Calculated properties

When a (11-20) slab of La2YSc (R3m) (film thickness 5.3 Å) is calculated with r²SCAN, the density of states within about 0.2 eV of the Fermi energy is 1.855 states/eV per atom. When a (0001) slab of PuCl3 (P63/m) (film thickness 10.4 Å) is calculated with PBEsol (remark: doubtful), the density of states within about 0.2 eV of the Fermi energy is 2.248 states/eV per atom and the spin polarisation in the vicinity of the Fermi level is 100 %. We ran HSE12s on the (010) surface of Y2IrNi (Amm2) (7.7 Å film) and found that its density of states within about 0.2 eV of the Fermi energy is 0.470 states/eV per atom. We ran LDA on Mg3Au2Zn2 (Cmmm) and found that its density of states within about 0.2 eV of the Fermi energy is 0.280 states/eV per atom. We ran r²SCAN+D3(BJ)+SOC on a (11-20) slab of SrMg2Zn2In2 (R-3m) (film thickness 6.9 Å) (remark: doubtful) and found that its density of states within about 0.2 eV of the Fermi energy is 0.374 states/eV per atom. We ran HSE06 on a (0 0 1) slab of PuB12 (Fm-3m) (film thickness 11.1 Å) and found that its density of states within about 0.2 eV of the Fermi energy is 0.130 states/eV per atom, its spin polarisation in the vicinity of the Fermi level is -16.33 % and its highest spin moment of any atom is 4.467 μB. When a (1 0 0) slab of Ba2O (P4/nmm) (film thickness 12.6 Å) is calculated with HSE06, the density of states within about 0.2 eV of the Fermi energy is 0.727 states/eV per atom. We ran r²SCAN on a (1 0 0) slab of PtAu (Cmmm) (film thickness 9.7 Å) (remark: doubtful) and found that its density of states within about 0.2 eV of the Fermi energy is 0.674 states/eV per atom.